## monoclinic MnSbO2I in P2_1/m, No. 11
DFT-r2SCAN results
remark: not the ground state; doubtful
hole mass (harmonic mean over directions): 1.035 m_e

## BiGaF6 in R-3
DFT (LDA) results
remark: doubtful: it relaxed to a cell whose proportions differ from the given one's by over 8%
volume: 13.3 Å³/atom

## Zr2PdAl3 in R-3m, +1.5% uniaxial strain along [1-100]
DFT-HSE06 results
calculated band gap: 0.00 eV

## NaIn2GaBr4 in P2/m
DFT-PBEsol results
mean electron mass: 0.26 m_e

## rhombohedral Zn3Cd2SSe4 in R3m, No. 160, (11-20) biaxial strain, ε = -1.5%
DFT-HSE06 results
lowest optical phonon at the zone centre (negative if imaginary): 28.69 cm⁻¹

## NaPS2 in C2/c, on the lattice of NaAsS2
DFT-r2SCAN results
remark: doubtful
mean electronic relative permittivity: 6.831
long-wavelength refractive index (mean over directions): 2.614

## monoclinic In3GaAs2PSb in Pm, No. 6
PET-OMat-S (machine-learned potential) results
energy of formation: -0.16 eV/atom

## Rh6ZnGaSn4 in P6/mmm, on the lattice of Co6ZnGaSn4
rMS-RPBEl results
calculated band gap: 0.00 eV